| crystal | functional | relative energy (starting structure = 0) [eV] |
|---|---|---|
| Si: the Si(001) surface with 1 Al, 2 O and 1 H added, structure d858fd | PBEsol | -0.76 |